Computed values

shorted PbTiO₃-based FeCAP (P4mm phase, (001) orientation) with Pt(001) electrodes, 17 cation planes thick, ending in PbO, at -3% biaxial strain, fcc Pt strained to fit the film, abrupt single-domain model
functional: TASK on r²SCAN+rVV10 geometries
remark: not checked against measurements
normal component of the electric field within the film (negative if directed against the polarisation): -2.7 MV/cm

IGZO (InGaZnO₄) (P2/m, no. 10), tin on the gallium site adjacent to a vacancy on the gallium sublattice, Ga and Zn ordered in rows, charge -1, spin 1/2, about C1 symmetry, nucleus: Sn with 5 O at 1.94 to 2.06 Å, part of the defect, 4.01 Å from the atom with the most spin
functional: r²SCAN on HSE06 geometries
remark: this charge is never the stable one
spin density integrated over the atom's Voronoi cell: 0.000 electrons

silicon (Si), cobalt in an interstitial position, charge +1, spin 1, about Td symmetry, nucleus: Si with 4 Si at 2.35 to 2.36 Å, 4.73 Å from the atom with the most spin, mean of 4 alike
functional: hybrid DFT (HSE06)
spin density integrated over the atom's Voronoi cell: -0.001 electrons

the reaction OC(O)C(O)O* → OC(O)CO* + O* on Cu(111)
functional: harmonic transition-state theory on r²SCAN+rVV10//rev-vdW-DF2
remark: the same calculation in rev-vdW-DF2 missed its lab check on barriers
log10(k1/s⁻¹), forward step, T = 200 °C: -0.4
log10(k1/s⁻¹), forward step, T = 300 °C: 1.9
log10(k1/s⁻¹), forward step, T = 400 °C: 3.5
300 °C reverse rate constant per site at unit coverages, log10(k/s⁻¹): 9.3

a 3-atom Pd cluster on bare monoclinic HfO2(-111), lowest heaped or upright form
functional: r²SCAN+rVV10
minimum Pd-Pd interatomic distance in the cluster: 2.49 Å
nearest-neighbor distance to a surface O atom: 2.17 Å
net Bader charge of the cluster: -0.08 e
μ_spin(cluster), Hirshfeld: 0.0 μ_B
cluster–support adhesion energy, E_adh (gas-phase cluster fixed in the adsorbed geometry as reference, positive for binding): 3.75 eV

gaseous SiEtF, name: ethylfluorosilicon
functional: ωB97M-V//ωB97X-D3(BJ)
remark: not checked against measurements
IP_vert: 8.81 eV
adiabatic IP: 8.52 eV
EA (vertical): 0.19 eV
VDE (anion): 0.45 eV

zinc oxide (ZnO), potassium on the zinc site, net spin 1 μB at charge 0 and 0 μB at charge -1
functional: hybrid DFT (HSE06)
remark: from an extrapolated curve; such barriers missed their lab check, and real ones can be far lower
ΔEb for e⁻ capture (Marcus), initial charge state 0: 0.69 eV
ΔEb for hole capture, q = -1 (classical, from potential energy curves along the configuration coordinate): 0.03 eV
hole capture barrier from Marcus theory (initial charge state -1): 0.05 eV

La-substituted polar orthorhombic Hf₀.₅Zr₀.₅O₂ with La on 18.8% of cation sites and 4.69% of the O sites vacant to compensate it, stress-free, one quasi-random Hf13Zr13La6O61 cell, single domain, axis 1 the long one and 3 along the polarization as counted from fluorite
functional: r²SCAN+rVV10
remark: not checked against measurements; the polar phase is strongly distorted
elastic stiffness coefficient c11 (Voigt notation): 306 GPa
elastic stiffness coefficient c22 (Voigt notation): 341 GPa
elastic stiffness coefficient c33 (Voigt notation): 331 GPa
elastic stiffness coefficient c23 (Voigt notation): 130 GPa
elastic stiffness coefficient c13 (Voigt notation): 122 GPa
elastic stiffness coefficient c12 (Voigt notation): 135 GPa

(101) face of low cristobalite (SiO₂) carrying 4.9 NH₂ per nm², reaction N-H* + Sn(NMe2)4 → N-Sn(NMe2)3* + HNMe2 (first ligand exchange), 1.63 nm² cell
functional: rev-vdW-DF2//r²SCAN+rVV10
remark: not checked against measurements; the surface is metastable, as it has a lower form
binding energy before reaction (negative if bound): -0.79 eV
E(separated products) − E(separated reactants): -0.54 eV
best-site reaction energy including product desorption, from separated reactants to separated products (best of the sites found): -0.67 eV
E(adsorbed products) − E(separated reactants), before desorption: -0.52 eV
E_des of the gaseous product: -0.02 eV

gas-phase dissociative ionization e⁻ + Al(OMe)3 → Al(OMe)2⁺ + OCH3 + 2 e⁻
functional: B2GP-PLYP-D3(BJ)//ωB97X-D3(BJ)
remark: not checked against measurements
thermochemical threshold at 0 K: 11.65 eV

bixbyite indium oxide (Ia3̄, no. 206), aluminum on the indium site adjacent to nitrogen on the oxygen site, in its lowest form at each charge
functional: hybrid DFT (HSE06)
remark: not checked against measurements
change in defect formation energy at -1.5% volumetric strain under hydrostatic deformation, charge state +1, Fermi level at the VBM: -143 meV
strain-induced change in formation energy of the defect in charge state +1 with the Fermi level at the valence band maximum, most favourable orientation, (001) biaxial strain of -2%: -322 meV
formation enthalpy change of the defect in charge state +1 with uniaxial loading along [110] to -1% strain, preferred orientation, Fermi energy at the valence-band edge: -93 meV
formation enthalpy change of the defect in charge state +1 with uniaxial loading along [110] to +1% strain, preferred orientation, Fermi energy at the valence-band edge: -7 meV

the aqueous half-reaction [Mo(OH)3(H2O)3]⁺ + e⁻ ⇌ [Mo(OH)3(H2O)3]
functional: PBE0-D3(BJ)/SMD//B3LYP-D4 with 12 explicit outer waters
remark: the method's mean absolute error on like measurements is 0.19 V
standard reduction potential vs. SHE: -0.42 V

CHCHC(ads) → CHCC(ads) + H(ads) on Al-terminated Al₃Ti(110)
functional: rev-vdW-DF2
remark: the surface itself rearranges; the saddle is mainly another motion than the bond's breaking
C-H bond length in the transition state (breaking bond): 1.15 Å
magnitude of the imaginary frequency at the transition state in the rigid-slab approximation: 552 cm^-1
net atomic Bader charges summed over the adsorbate in the transition state: -2.93 e
ΔE_ZPE‡ for the forward reaction: -0.08 eV

a free-standing (10-10) film of 4 cation layers cut from hexagonal (P-3m1) La2O3, indexed on a 3.9 × 3.9 × 6.1 Å cell, bare
functional: one-shot HSE06 on r²SCAN+rVV10 orbitals and geometries
remark: not checked against measurements; it may have no barrier to the lower form; only metastable; the k-mesh can miss a band edge
ionization energy of the surface with the higher vacuum level: 5.68 eV
IP (surface with the lower vacuum level): 5.65 eV
electron affinity (E_vac − EC), higher-E_vac face: 1.42 eV
electron affinity (EA) on the lower-vacuum-level side: 1.39 eV
calculated VBM–CBM gap (counting any surface states): 4.3 eV

CHCHO/Ir(111)
functional: rev-vdW-DF2
remark: this method missed its lab check
formation energy referenced to gas-phase CH₄, H₂O and H₂: 1.96 eV

bare Pt(111), reaction Mo(NtBu)2(NMe2)2 → Mo(NtBu)2(NMe2)* + NMe2* (Mo(NtBu)2(NMe2)2 = bis(tert-butylimido)bis(dimethylamido)molybdenum), 1.07 nm² cell
functional: RPBE//r²SCAN+rVV10
remark: r2SCAN+rVV10 missed its lab check on barriers; its electronic state is in doubt; the saddle may be that of another motion
ETS − EIS, with the adsorbed state as initial state (IS): 0.34 eV
transition-state energy relative to the separated reactants: 1.28 eV

a regular Zn-O bond near the interface of amorphous HfO2 on amorphous In3GaZn2O8, 0.9 Å into the amorphous HfO2 from interface 1, total charge 0, reaction: among the atoms of Zn-O + HF, a step that breaks O-H and Hf-O and forms Zn-O, O-Hf and O-H
functional: RPBE + transition-state theory with a kT/h prefactor
remark: one path at one site in one model; a more direct path may be much lower; more than one step, with one saddle converged; not checked against measurements
log₁₀ of the forward reaction rate (s⁻¹) including zero-point energy at 125 °C: 0.4
log₁₀ of the forward reaction rate (s⁻¹) including zero-point energy at 400 °C: 5.7
common logarithm of the zero-point-corrected back-reaction rate in s⁻¹ at 125 °C: -6.1
common logarithm of the zero-point-corrected back-reaction rate in s⁻¹ at 400 °C: 1.9

sp²-bonded amorphous BN, reaction B-N + HF → B-F + H-N of one molecule with one B-N bond, at one 1.51 Å bond picked for a low product, with the attacked B bonded to 3 N, and the leaving N to 3 B at angles of 105° and 135° to the bond, before the molecule comes
functional: r²SCAN+rVV10
remark: the glass is a bond-switching model
Bader effective charge of the B being attacked: 2.28 e
net atomic charge of the leaving N from Bader analysis: -2.23 e

a-In–Ga–Zn–O with cation ratio In:Ga:Zn = 1:3:2, O atom (of a hydroxyl; neighbours Ga at 1.97 Å (which has 4 O), Zn at 2.00 Å (4 O), Zn at 2.08 Å (4 O); H at 1.013 Å; 1.01 Å from the defect) at interstitial H (charge +1; as a hydroxyl; nearest metals Ga at 2.5 Å, Zn at 2.6 Å, Zn at 2.6 Å, Zn at 2.7 Å and Zn at 2.7 Å)
functional: r²SCAN ΔSCF
remark: a learned potential made the glass; without the cell's charged background, about 0.2 eV higher per unit of positive charge
ΔBE(O 1s) relative to the O mean in the defect-free film: 1.64 eV

diffusion of the Ru self-interstitial along the coincidence interface of RuAl(110) with Ti(0001), matched at 10:18 surface cells, rotated by 5.3°, Ti strained by -2.2% and -4.2%
functional: DFT (r2SCAN)
remark: this method missed its lab check; an idealized interface
Em along [001]: 1.47 eV
Em along [11̄0]: 1.47 eV
lowest activation energy for migration along the boundary minus that in the bulk: 1.40 eV
migration barrier in the easiest direction minus the bulk's, plus the segregation energy: -2.92 eV

gaseous VO(NH2)2⁻, triplet, anion of: diamidooxovanadium
functional: ωB97M-V//ωB97X-D3(BJ)
remark: the singlet is spin-contaminated, so the true gap may differ much
ΔE_elec(singlet − triplet): 0.25 eV

gas-phase reaction SeH(NEt2) → SeH2 + EtN=CHMe
functional: r²SCAN-D4//PBE0-D3(BJ)
remark: not checked against measurements
enthalpy of reaction at 298 K: -1.5 kJ/mol

Σ89 (850)[001] symmetric tilt grain boundary in fcc Rh
functional: DFT (PBEsol)
remark: the same calculation in r2SCAN missed its lab check
grain boundary energy: 1.766 J/m²

gaseous GeMe(OH), name: hydroxo(methyl)germanium
functional: ωB97M-V//ωB97X-D3(BJ)
weight of Ge-centered 4p orbitals in the vertical-ionization hole orbital: 36 %
weight of Ge-centered 4s orbitals in the vertical-ionization hole orbital: 22 %
weight of C-centered 2p orbitals in the vertical-ionization hole orbital: 21 %
weight of O-centered 2p orbitals in the vertical-ionization hole orbital: 11 %
proportion of the orbital losing an electron on vertical ionization that is not described by the free atoms' occupied shells: 4 %
r.m.s. radius of the orbital that loses an electron on vertical ionisation: 1.8 Å

bare Ru(0001), N atom (bonded to 2 H and N, and to Ru of the surface; one of 2 alike) of intact adsorbed N2H4, coverage 0.99 per nm²
functional: RPBE ΔSCF on r²SCAN+rVV10 geometries
remark: not checked against measurements
N 1s core-level shift (CLS) referenced to N with 2 H and one N as neighbors in the free N₂H₄ molecule, with the surface's pre-adsorption work function added: -0.09 eV

a-In–Ga–Zn–O with cation ratio In:Ga:Zn = 5:1:6, In atom (neighbours O at 2.05, 2.07 and 2.12 Å; nearest metal Zn at 2.73 Å; 1.63 Å from the defect) with the most spin in its sphere at an O vacancy (charge +1; the missing O was bonded to 1 In and 3 Zn; nearest metals In at 1.6 Å, Zn at 2.0 Å, Zn at 2.2 Å, Zn at 2.6 Å and Zn at 3.0 Å)
functional: LAK on r²SCAN geometries
remark: a learned potential made the glass; this form is never the stable one in HSE06
local s spin magnetization inside the PAW sphere: 0.092 electrons
p-electron spin moment of the atom within its PAW sphere: 0.094 electrons
d-projected spin population within the atomic PAW sphere: 0.004 electrons

single Bi adatom on suspended single-layer 1H-MoS₂ in which one vertical S pair is replaced by O
functional: r²SCAN+rVV10
remark: not checked against measurements; assumes that the spin changes freely
penetration barrier through the sheet from the landing site: 7.34 eV

amorphous Al₂O₃ with 7.2×10¹⁴ OH/cm², isopropoxodimethylaluminium adsorbed on a full inhibitor layer of (dimethylamino)trimethylsilane (bound by SiMe3(NMe2) + H* → SiC3H9* + C2H7N; 2.7 per nm²), less one molecule per cell,, 1.11 nm² cell
functional: optB88-vdW//r²SCAN+rVV10
remark: not checked against measurements; one patch of a glass that a learned potential made; the slab has a lower form
adsorption energy for molecular (undissociated) adsorption, negative if favorable: -2.53 eV

CaNi₂Ge₂ (I4/mmm, no. 139), (111) top surface, current along [1-10], single crystal with fully diffuse surfaces
functional: r²SCAN + a Boltzmann size-effect model
remark: not checked against measurements; its bulk resistivity comes from a calculation that missed its lab check
electrical resistivity at T = 295 K for a square cross-section interconnect line with 5 nm width: 35.0 uOhm cm
electrical resistivity at T = 295 K for a square cross-section interconnect line with 10 nm width: 27.3 uOhm cm
electrical resistivity at T = 295 K for a square cross-section interconnect line with 20 nm width: 23.3 uOhm cm

gas-phase negative ion formation via e⁻ + PH₂(OH) → PH(OH)⁻ + H
functional: r²SCAN-D4//ωB97X-D3(BJ)
remark: not checked against measurements
thermochemical threshold at 0 K: 2.51 eV

molybdenum phosphide (MoP) (P6̄m2, no. 187), freestanding 1.11 nm thick membrane with (0001) surface orientation, made, 7 atomic layers, both faces Mo-terminated, with 5.5 H atoms/nm² adsorbed in an ordered layer on the top face, 300 K, current along [1-100]
functional: PBEsol on rescaled r²SCAN geometries
remark: not checked against measurements
width-normalized ballistic conductance at ΔEF = -0.2 eV: 10.0 G₀/nm
width-normalized ballistic conductance at ΔEF = -0.1 eV: 10.3 G₀/nm
width-normalized ballistic conductance at ΔEF = +0.1 eV: 9.21 G₀/nm
width-normalized ballistic conductance at ΔEF = +0.2 eV: 8.39 G₀/nm

aluminum nitride (AlN), molybdenum on the aluminum site
functional: DD-RSH-CAM
ZPL energy for hole capture by the 0 charge state: 4.28 eV
lattice reorganization energy λ (h⁺ capture, initial q = 0): 0.81 eV
mean phonon energy of the q → q + 1 hole-capture transition with q = 0: 89 meV
lower limit of the Huang-Rhys parameter for hole capture at q = 0: 9.0
classical barrier for nonradiative hole capture in charge state 0: 3.75 eV
PL peak position for radiative hole capture by the 0 charge state: 3.48 eV